Computed values

clean (0001) surface of ruthenium, reaction Hf(MeCp)2Me2 → C14H19Hf* + H* (by C-H scission; Hf(MeCp)2Me2 = dimethylbis(methylcyclopentadienyl)hafnium) at a full inhibitor layer of (dimethylamino)trimethylsilane (bound by SiMe3(NMe2) → SiC5H14N* + ½ H2; 1.9 per nm²), 1.57 nm² periodic slab, gas held at 10 Pa by transition-state theory on optB88-vdW//r²SCAN+rVV10 (remark: not checked against measurements; the inhibitors move aside, over an unknown barrier; with estimated vibrations) → Arrhenius activation energy at 250 °C, relative to the adsorbed state 1.16 eV, log10(k/s⁻¹) from the adsorbed state at 250 °C 0.1, log10 of the backward rate constant (s⁻¹) at 250 °C 7.9, log10 of the reaction probability per surface collision at 250 °C -10.6